compound & space group & case & theory & remark & ²⁷Al C_Q [MHz] \\
\hline
α-Al2O3 & R-3c & N on O's site next to N on O's site, charge +1, spin 1/2, about C1 symmetry, nucleus: Al with 4 O at 1.76 to 2.22 Å and 2 N at 1.86 to 2.05 Å, 2.05 Å from the atom with the most spin & r2SCAN on HSE06 geometries & the sign means little, as η is near 1 & 8.15 \\